DFT results

## GaNbO6Sr2 in I4/m, gap: HSE06, wavelength: 193, period: 100, width: 30, height: 175
Meep, on r²SCAN+U with the gap of HSE06 results
wire-grid PER at 193 nm: 51.1 dB
wire-grid polarizer transmittance at 193 nm: 23 %